SevenNet-0 (machine-learned potential) predicts that rhombohedral SnIn<sub>2</sub>SrO<sub>6</sub> (R-3, No. 148) has a shear modulus (VRH average) of 41.74 GPa, a Hill-averaged Young's modulus of 108.3 GPa, a second-order elastic constant C<sub>11</sub> of 206.5 GPa, a second-order elastic constant C<sub>12</sub> of 87.77 GPa, a second-order elastic constant C<sub>13</sub> of 42.09 GPa and a second-order elastic constant C<sub>33</sub> of 107.1 GPa.